r2SCAN run on K2Mg2Si2O7 (P-31m), V_Si (q = 0) center, pure-element reservoirs, 39-atom supercell finished: formation energy = 14.59 eV
PET-OMat-S (machine-learned potential) run on SrCa2YSe4 (P2/m), neutral Y-on-Ca antisite (site 1 of 2), 32-atom cell, from the pure elements finished: formation energy = 0.67 eV
r2SCAN run on RuFeP4 (P2/m), Ru_Fe (q = 0) center, pure-element reservoirs, 24-atom supercell finished: formation energy = -0.72 eV
LDA run on Ca4InSb (P4/mmm), Sb_Ca (q = 0) center, pure-element reservoirs, 24-atom supercell finished: formation energy = 0.41 eV